{"formula": "monoclinic ZrO2", "sg": "P21/c", "case": "Cr_Zr defect, charge +1, spin 1/2, about C1 symmetry, nucleus: Zr with 7 O at 2.03 to 2.30 Å, 3.13 Å from the atom with the most spin", "xc": "PBEsol on HSE06 geometries", "remark": "hardly checked against measurements for such a metal; the isotropic part is numerically unsure by about 3 MHz; the isotropic part lacks core polarization", "⁹¹Zr isotropic hyperfine coupling constant [MHz]": -25.0}